[HSE12s] C9H6FNO3Se (#2): calculated band gap = 3.89 eV
[HSE06] Ag2CuPO4 (#1), +1.6% uniaxial strain along [001]: calculated band gap = 1.75 eV
[r²SCAN] ErZrCo2 (#225), +3% biaxial strain in the (110) plane, other dimensions held: calculated band gap = 0.00 eV
[r²SCAN] Sc5Ag4Al (#123), +1.5% biaxial strain in the (100) plane, other dimensions held: calculated band gap = 0.00 eV